Computed values

[r2SCAN+rVV10] Sc6LiCd2Ga3 (space group Immm) (remark: doubtful: it includes the strain energy of another functional's geometry): ΔH_mix relative to Sc2CdGa (Fm-3m) and Sc2LiGa (Fm-3m) = -9.873 meV per atom